formula; symmetry; experiment; functional; formation energy from the elements [eV/atom]
dimolybdenum nitride; #194; Mo2N (phase not stated): formation enthalpy -19.5 kcal/mol (298.15 K, combustion calorimetry); r2SCAN+rVV10; -0.40
Cr₂GeNiO₆; #146; -; r2SCAN+U; -2.00